Calculated properties

SI2 (P4_2/mnm) / rev-vdW-DF2 / CBM effective mass: 0.38 m₀
ScInO3 (R-3) / GGA-PBEsol / compression modulus: 139 GPa
Pb2ZrTiO6 (P4/mmm) / GGA-PBE / CBM effective mass: 0.77 m₀
MoReS6 (P4/m), external pressure of 4 GPa / r²SCAN+SOC / mean density of states in a window of roughly ±0.2 eV centred on E_F: 0.326 states/eV per atom